Crystal  System  Method  Remark  Thermochemical threshold energy at 0 K [eV]
the gas-phase dissociative ionization e⁻ + IrBr(CO)2 → IrBr(CO)⁺ + CO + 2 e⁻  -  PBE0-D3(BJ)//ωB97X-D3(BJ)  not checked against measurements  11.68
dissociative electron ionisation of an isolated BCl2(NH2) molecule into BCl2⁺, neutral NH2 and 2 outgoing electrons  -  CCSD(T)//ωB97X-D3(BJ)  not checked against measurements  13.09
the gas-phase dissociative electron attachment e⁻ + SnF3I → SnF2I⁻ + F  -  r2SCAN-D4//ωB97X-D3(BJ)  not checked against measurements  0.58
process GeF3I(g) + e⁻ → GeF3(g) + I⁺(g) + 2e⁻  -  r2SCAN-D4//ωB97X-D3(BJ)  not checked against measurements  13.07
the gas-phase dissociative electron attachment e⁻ + YCl2(SMe) → YCl(SMe)⁻ + Cl  -  CCSD(T)//ωB97X-D3(BJ)  not checked against measurements  3.87
electron-attachment-induced CO loss from gas-phase RhCl(CO)2 giving RhCl(CO)⁻  -  PBE0-D3(BJ)//ωB97X-D3(BJ)  not checked against measurements  -0.74
the gas-phase dissociative electron attachment e⁻ + CHBrI → CHI + Br⁻  -  r2SCAN-D4//ωB97X-D3(BJ)  not checked against measurements; a ground state's spin is unsure  0.03
gas-phase ion-pair formation e⁻ + PH2(NHtBu) → PH2⁻ + NHtBu⁺ (rearranged) + e⁻  -  r2SCAN-D4//ωB97X-D3(BJ)  not checked against measurements  6.67
Br-atom loss on electron ionization of gaseous FeBr2(CO)2 (products: FeBr(CO)2⁺ + Br + 2 e⁻)  -  B2GP-PLYP-D3(BJ)//ωB97X-D3(BJ)  not checked against measurements  10.50
gas-phase dissociative ionization e⁻ + Ge(OH)(dmamp) → Ge(OH)⁺ + dmamp + 2 e⁻  dmamp: 1-dimethylamino-2-methyl-2-propoxo  ωB97M-V//ωB97X-D3(BJ)  not checked against measurements  11.27
the gas-phase dissociative ionization e⁻ + GaH2Cl → GaHCl⁺ + H + 2 e⁻  -  CCSD(T)//ωB97X-D3(BJ)  not checked against measurements  10.88
gas-phase SH⁺ formation via e⁻ + YCl2(SH) → YCl2 + SH⁺ + 2e⁻  -  PBE0-D3(BJ)//ωB97X-D3(BJ)  not checked against measurements  14.33